4H-silicon carbide (space group P6_3mc), electron transport by HSE06 + SOC => 900 K Seebeck coefficient when doped to 1e+18 carriers per cubic centimeter -648 uV/K, 900 K Seebeck coefficient when doped to 1e+19 carriers per cubic centimeter -451 uV/K, 900 K Seebeck coefficient when doped to 1e+20 carriers per cubic centimeter -264 uV/K, 900 K Seebeck coefficient when doped to 1e+21 carriers per cubic centimeter -116 uV/K
Bi2MgO4 (space group C2/m), electrons by r²SCAN + SOC => 900 K Seebeck coefficient when doped to 1e+18 carriers per cubic centimeter -579 uV/K, 900 K Seebeck coefficient when doped to 1e+19 carriers per cubic centimeter -382 uV/K, 900 K Seebeck coefficient when doped to 1e+20 carriers per cubic centimeter -195 uV/K, 900 K Seebeck coefficient when doped to 1e+21 carriers per cubic centimeter -82 uV/K
Ba4SrO5 (space group I4/m), hole carriers by r²SCAN + SOC => 900 K Seebeck coefficient when doped to 1e+18 carriers per cubic centimeter 807 uV/K, 900 K Seebeck coefficient when doped to 1e+19 carriers per cubic centimeter 609 uV/K, 900 K Seebeck coefficient when doped to 1e+20 carriers per cubic centimeter 412 uV/K, 900 K Seebeck coefficient when doped to 1e+21 carriers per cubic centimeter 225 uV/K
HoMgIn (space group P-62m), electrons by r²SCAN + SOC (remark: The undoped crystal's own electrons and holes change the coefficient by 10 μV/K or more up to 10²¹ per cm³ at 300 K, up to 10²¹ at 600 K and up to 10²¹ at 900 K, and the second set's often at heavier doping and lower temperature too. Those values hang on the overlap, and on giving electrons and holes the same relaxation time. r2SCAN can close a real gap. In the DFT code and without spin-orbit coupling, HSE06 gives these bands no gap) => 900 K Seebeck coefficient when doped to 1e+18 carriers per cubic centimeter -28 uV/K, 900 K Seebeck coefficient when doped to 1e+19 carriers per cubic centimeter -28 uV/K, 900 K Seebeck coefficient when doped to 1e+20 carriers per cubic centimeter -30 uV/K, 900 K Seebeck coefficient when doped to 1e+21 carriers per cubic centimeter -40 uV/K
Ba2CaSi4B2O14 (space group I-42m), electrons by HSE06 + SOC => 900 K Seebeck coefficient when doped to 1e+18 carriers per cubic centimeter -557 uV/K, 900 K Seebeck coefficient when doped to 1e+19 carriers per cubic centimeter -360 uV/K, 900 K Seebeck coefficient when doped to 1e+20 carriers per cubic centimeter -174 uV/K
Ba2As6O11 (space group P1), electron transport by HSE06 + SOC => 900 K Seebeck coefficient when doped to 1e+18 carriers per cubic centimeter -754 uV/K, 900 K Seebeck coefficient when doped to 1e+19 carriers per cubic centimeter -556 uV/K, 900 K Seebeck coefficient when doped to 1e+20 carriers per cubic centimeter -357 uV/K, 900 K Seebeck coefficient when doped to 1e+21 carriers per cubic centimeter -155 uV/K
SrCaMgP2 (space group Cmc2_1), electron transport by r²SCAN + SOC => 900 K Seebeck coefficient when doped to 1e+18 carriers per cubic centimeter -554 uV/K, 900 K Seebeck coefficient when doped to 1e+19 carriers per cubic centimeter -358 uV/K, 900 K Seebeck coefficient when doped to 1e+20 carriers per cubic centimeter -178 uV/K, 900 K Seebeck coefficient when doped to 1e+21 carriers per cubic centimeter -78 uV/K
TeSe2 (space group R-3m), hole carriers by HSE06 + SOC => 900 K Seebeck coefficient when doped to 1e+18 carriers per cubic centimeter -53 uV/K, 900 K Seebeck coefficient when doped to 1e+19 carriers per cubic centimeter 88 uV/K, 900 K Seebeck coefficient when doped to 1e+20 carriers per cubic centimeter 279 uV/K, 900 K Seebeck coefficient when doped to 1e+21 carriers per cubic centimeter 117 uV/K